We ran HSE06 hybrid DFT on NiAs-type baria in P6$_3$/mmc and found that its computed electronic band gap is 3.8 eV. Experiment gives BaO (rocksalt, Fm-3m) a band gap of 4.0 eV. We ran r2SCAN meta-GGA on CaAl$_2$Ge$_2$ in I4/mmm and found that its computed electronic band gap is 0.0 eV.